DFT results

Crystal  Symmetry  System  Theory  Remark  Result
anti-ThCr2Si2-type La2BiO2  -  -  PBEsol  doubtful  density of states within about 0.4 eV of the Fermi energy 0.160 states/eV per atom
Ta3Ti  Cmmm  -  PBE  -  volume 18.0 Å3/atom
In2NSb  No. 115  -  PBEsol  -  E_form 0.25 eV per atom
ZnSnO2  P4/nmm  2 + 2 superlattice  LDA  -  directionally averaged hole effective mass (harmonic mean) 0.534 m₀
Y2Fe2CuNi6Pt  No. 187  2/2 SL  MACE-MPA-0 (machine-learned potential)  -  E_form -0.30 eV per atom
Zn2TeSe  P3m1  -  rev-vdW-DF2  -  average electron effective mass 0.08 m₀
ZrNbC2 (zirconium niobium carbide)  No. 123  -  LDA  -  density of states within about 0.4 eV of the Fermi energy 0.303 states/eV per atom
Sn2S2TeSe  P3m1  1 + 1 superlattice  LDA  -  density of states within about 0.4 eV of the Fermi energy 0.283 states/eV per atom
MoSTe  No. 160  -  PBE+D3(BJ)  -  volume 20.4 Å3/atom
SbGaSe2S  -  sheet  r2SCAN+rVV10  doubtful  conduction band minimum below the vacuum level 4.79 eV
SrSe2 (strontium selenide)  No. 139  -  PBEsol  -  E_form -1.24 eV per atom
AlGaNAs  No. 156  -  PBE  -  mass per unit volume 4.646 g cm⁻³; mean nearest-neighbor separation 2.108 angstrom; a-axis lattice constant 3.558 angstrom; c-axis lattice parameter 6.052 angstrom; average nearest-neighbor distance around Al (CN = 3) 2.096 angstrom